Calculated properties

Pr2Ni3Ge5 (space group Ibam), (021) surface, no spin by r2SCAN → surface energy 1.15 J/m2
Y₄SbTe₃ (space group I4/mmm) by the RPA on the bulk modulus (on r²SCAN's orbitals) → bulk modulus by the RPA 66.7 GPa
Ba₄OF₆ (space group P4̄2m) by r2SCAN → shear modulus 22 GPa, Young's modulus 57 GPa
Fe₄Ti₅Sb₄ (space group R3m) by r2SCAN → shear modulus 63 GPa, Young's modulus 158 GPa